{"compound": "α-cristobalite SiO2(101) with 4.9 single silanols per nm²", "system": "band of the symmetric N-C stretch of CH2 bonded to C and N (mixed with the rock of CH3 bonded to C; C-C stretch of CH3 bonded to C; one mode per cell) at the reacting site after the step O-H* + Hf(NEt2)4 → O-Hf(NEt2)3* + HNEt2, 1.6 nm² cell", "method": "r²SCAN+rVV10", "remark": "such values missed their lab check in r2SCAN+rVV10; the product may have lower forms", "harmonic vibrational frequency [cm^-1]": 859}